DFT results

Crystal	Symmetry	Case	Functional	Formation energy [eV per atom]
cobalt monogermanide (CoGe)	Pnma, orthorhombic	treated as non-magnetic	DFT (r2SCAN)	-0.04
Cu8ZnBe3O16	P-4m2	-	DFT (r2SCAN)	-1.11
Al$_{4}$As$_{2}$Se$_{3}$	P1, triclinic	-	r2SCAN+rVV10	-0.81
Mg$_{2}$NF	P$\bar{3}$m1, trigonal	-	DFT (r2SCAN)	-1.83
Ac4Mn3AlSi4B12	C222	-	DFT (r2SCAN)	-0.54
CuCdNb$_{4}$Br$_{4}$F$_{24}$	P$\bar{1}$, triclinic	-	rev-vdW-DF2	-2.58
Pd3B2	Pmn21	-	DFT (r2SCAN)	-0.20
SrTa$_{3}$O$_{4}$	P2$_{1}$/m, monoclinic	-	DFT (r2SCAN)	-2.48
SnTe$_{3}$	P$\bar{3}$m1, trigonal	-	r2SCAN+rVV10	-0.09
MnPt$_{2}$AsF$_{3}$	Imma, orthorhombic	-	r2SCAN+rVV10	-1.68
BiAuHfTe$_{4}$	P6$_{3}$mc, hexagonal	-	r2SCAN+rVV10	-0.41
EuTiCr$_{3}$As$_{5}$	R3m, rhombohedral	-	DFT (r2SCAN)	-0.65